DFT results

## AgFeO₄Se (P-1, triclinic)
r²SCAN+U+rVV10 results
formation energy per atom: -0.98 eV per atom

## In₉C₂₀F₁₈ (P1, triclinic)
r²SCAN+rVV10 results
formation energy per atom: -1.42 eV per atom

## In₃CuTe₅ (Cm, monoclinic)
r²SCAN+rVV10 results
formation energy per atom: -0.36 eV per atom

## Ti₇Co₅N₆ (P4/mmm, tetragonal)
r²SCAN results
formation energy per atom: -1.28 eV per atom

## Ni₂Ba₃O₅ (Cmce, orthorhombic)
r²SCAN+U results
formation energy per atom: -2.09 eV per atom

## Cu₃BiCs₂S₄ (C2/m, monoclinic)
r²SCANh results
formation energy per atom: -0.73 eV per atom

## Sr₄S₃ (Pm-3m, cubic)
r²SCAN results
formation energy per atom: -2.05 eV per atom

## Pd7RhSe8 (P-4)
r²SCAN results
formation energy per atom: -0.35 eV per atom